{"formula": "CuFeIrO₆", "sg": "#15", "xc": "r²SCAN+U", "largest sphere-integrated spin magnetic moment [μB]": 3.43, "stabilization energy of the best altermagnetic state over the best competing magnetic state [meV per magnetic atom]": -10}
{"formula": "AlTiW₂O₈", "sg": "#2", "xc": "r²SCAN+U", "largest sphere-integrated spin magnetic moment [μB]": 0.87, "stabilization energy of the best altermagnetic state over the best competing magnetic state [meV per magnetic atom]": -28}
{"formula": "CsV₂MoO₈", "sg": "#2", "xc": "r²SCAN+U", "largest sphere-integrated spin magnetic moment [μB]": 0.49}
{"formula": "MnAgAuGa", "sg": "P-4m2", "xc": "r2SCAN", "largest sphere-integrated spin magnetic moment [μB]": 4.17}